First-principles data

joséite-B (Bi4Te2S), using the Sb4Te2S cell parameters / PET-OMat-S+D3(BJ) (machine-learned potential) (remark: doubtful: it relaxed to a cell whose proportions differ from the given one's by over 8%) / shear modulus (Hill average): 17.61 GPa / Young's modulus (Hill average): 48.87 GPa / elastic constant C11: 95.87 GPa / elastic constant C12: 52.10 GPa / elastic constant C13: 68.72 GPa / elastic constant C33: 84.06 GPa
RhCo in Pnma / PET-OMat-S (machine-learned potential) / shear modulus (Hill average): 90.68 GPa / Young's modulus (Hill average): 217.0 GPa / Poisson's ratio (Hill average): 0.196 / longitudinal speed of sound in a polycrystal: 4.754 km/s / transverse speed of sound in a polycrystal: 2.922 km/s / elastic Debye temperature: 412.0 K
NbK3O4 in I-42m / r2SCAN meta-GGA / shear modulus (Hill average): 10.19 GPa / Young's modulus (Hill average): 27.93 GPa / elastic constant C11: 47.31 GPa / elastic constant C12: 29.19 GPa / elastic constant C13: 31.68 GPa
ZnCd5SSe5 in P3m1 / Stillinger-Weber (force field) / shear modulus (Hill average): 32.92 GPa / Young's modulus (Hill average): 83.21 GPa / elastic constant C11: 105.6 GPa / elastic constant C12: 39.11 GPa / elastic constant C13: 32.77 GPa / elastic constant C33: 108.0 GPa
PtCa2O4 in Cmmm / BEEF-vdW / shear modulus (Hill average): 49.96 GPa / Young's modulus (Hill average): 126.9 GPa / Poisson's ratio (Hill average): 0.271 / longitudinal speed of sound in a polycrystal: 5.442 km/s / transverse speed of sound in a polycrystal: 3.053 km/s
Fe6CN2 in P-31m / SevenNet-0 (machine-learned potential) / shear modulus (Hill average): 63.65 GPa / Young's modulus (Hill average): 174.4 GPa / elastic constant C11: 285.6 GPa / elastic constant C12: 186.7 GPa / elastic constant C13: 186.9 GPa / elastic constant C33: 319.0 GPa
FeCoLiO3 in C2 / rigid-ion Morse (force field) (remark: doubtful) / shear modulus (Hill average): 106.9 GPa / Young's modulus (Hill average): 267.6 GPa / highest zone-centre vibration of the computed cell: 754.5 cm⁻¹ / Poisson's ratio (Hill average): 0.252 / longitudinal speed of sound in a polycrystal: 7.766 km/s / transverse speed of sound in a polycrystal: 4.473 km/s
AlMn3Ta2 in Cmmm / PET-OMat-S (machine-learned potential) / shear modulus (Hill average): 94.85 GPa / Young's modulus (Hill average): 243.3 GPa / Poisson's ratio (Hill average): 0.282 / longitudinal speed of sound in a polycrystal: 5.316 km/s / transverse speed of sound in a polycrystal: 2.927 km/s / elastic Debye temperature: 404.5 K